DFT results

[MACE-MPA-0 (machine-learned potential)] Ga3NbTi4 (I4/mmm): bulk modulus = 129 GPa
[SG4] YCuSnS3 (P21/m): volume = 20.3 Å³ per atom
[optPBE-vdW] ordered FeCl0.5I2.5 (Amm2): density of states within about 0.2 eV of the Fermi level = 0.802 states/eV per atom, spin polarisation near the Fermi level = 46.83 %, largest spin moment on one atom = 3.313 μB
[HSE] 6H-Ta2SrBa3O9: calculated band gap = 5.78 eV
[DFT-LDA] Na3N (Pm-3m): bulk modulus = 26 GPa
[r²SCAN] Al2PtCo2Ti (Amm2), on the lattice of TiCo2NiAl2: net moment = 0.31 μB per atom
[TASK] NaAs3O4I2 (Amm2), at 4 GPa: calculated smallest direct gap = 1.791 eV
[r²SCAN] MgFePd6 (Cmmm): volume = 14.8 Å³ per atom